Calculations on the (110) surface of Y2ZnAl [Fm-3m] (7.5 Å film) with vdW-DF-C09 yield a work function φ of 3.20 eV.
With GGA-PBEsol, we obtain for the MgBe2Se3 (010) surface [Cc, monoclinic] (t_film = 17.3 Å) an ionization potential (IP) of 5.83 eV.
Calculations on Sc4MoWO12 [Amm2, orthorhombic] with DD-r2SCANH yield a calculated energy band gap of 5.38 eV.
Calculations on the NbNiGe (100) surface [Pnma, orthorhombic] (t_film = 9.4 Å) with HSE yield a work function φ of 4.76 eV.
Calculations on the BaMgAg2In (100) surface [I-4m2, tetragonal] (t_film = 4.5 Å) with HSE yield a calculated energy band gap of 0.00 eV.
Calculations on In substituting for Pb (site 2 of 2) in Pb3SnS4 [Cmmm] (1 in 12) with GGA-PBEsol yield a unit-cell edge length a of 8.261 Å, a lattice parameter b of 11.70 Å, a c of 4.140 Å, a mean distance between the dopant and its 6 nearest neighbours of 2.921 Å and a ΔV_atom/V_atom of -0.760 %.
Calculations on a neutral Sn-on-Sc antisite in Sc3CoAl3Sn2 [P31m] (27-atom cell, from the pure elements) with BEEF-vdW (remark: doubtful: it includes the strain energy of another functional's geometry) yield a defect formation energy of 2.47 eV.
With HSE, we obtain for Cs2TeO2F4 [C2/m, monoclinic] a volume per atom of 20.3 Å3/atom.